1. distorted, bare (100) slab of cubic TaN, Cl atom (bonded to Ta of the surface; one of 3 alike) of reacted SnCl4 (split into Cl2Sn (on Ta) and 2 × Cl (on Ta)), coverage = 0.65/nm2: r2SCAN+rVV10 (remark: the thin slab distorts; the surface is metastable, as it has a lower form; other products may be lower) bond length Cl-Ta (to the surface) 2.43 Å, height above the adsorbate-free surface's top heavy atom 1.9 Å